Calculated properties

[HSE] HgZn2Cd2STe4 [P1], P1 order with 67% unlike pairs: lattice constant a = 6.246 Å, lattice constant b = 7.672 Å, lattice constant c = 7.603 Å, density = 5.997 g/cm³, mean distance to the nearest neighbour = 2.579 Å
[DFT-LDA] C8O4Te2 [Pca2_1]: hole mass (harmonic mean over directions) = 1.946 m_e